Simulation summary

crystal & space group & system & theory & remark & result & experimental value \\
\hline
PtS4Zr & P2/m & - & PBE+D3(BJ) & - & volume per atom 19.7 Å³ per atom & - \\
La2ZnVO6 & P4/mmm & - & MACE-MPA-0 (machine-learned potential) & without LO-TO splitting & highest optical phonon frequency at Γ 645 cm⁻¹ & - \\
Pd8In3Sn & P-6m2 & - & DFT-r2SCAN & - & volume per atom 16.7 Å³ per atom & - \\
Fe2Ni2O & Cmmm & -0.75% uniaxial strain along [001] & DFT-PBE & - & DOS within ~0.2 eV of E_F 0.615 states/eV per atom; spin polarization near the Fermi level -58.94 %; largest on-site spin moment 2.917 Bohr magnetons & - \\
rutile-type O2Zr & - & ε_biax = -1% in the (001) plane & HSE06@PBE & - & theoretical band gap 5.64 eV & O2Zr (phase not stated): band gap = 5.8 eV (gate oxide) \\
GeSiC2 & P63mc & - & DFT-PBEsol & - & electron effective mass m* 0.37 m_e & - \\
vacancy-ordered double perovskite Cl6Cs2Te & Fm-3m & ε_biax = +2% in the (001) plane & DFT-r2SCAN & - & electron effective mass m* 0.70 m_e & - \\
AsInO4 & Cmmm & - & DFT-PBE & - & volume per atom 11.5 Å³ per atom & - \\
AsIn2P & P3m1 & ε_biax = +2% in the (0001) plane & DFT-r2SCAN & - & strain energy E_s 8.661 meV/atom; direction-averaged in-plane stress σ_ip (positive for tension) 2.478 GPa & - \\
NbO6Pb2Sc & Amm2 & - & DFT-r2SCAN & - & volume per atom 14.0 Å³ per atom & - \\
AuAgI2 & R3m & - & DFT-PBEsol & without LO-TO splitting & highest optical phonon frequency at Γ 125 cm⁻¹ & - \\
ZrSiC2 & R3m & +3.6% biaxial strain in the (0001) plane, other dimensions held & DFT-PBEsol & without LO-TO splitting & highest optical phonon frequency at Γ 717 cm⁻¹ & - \\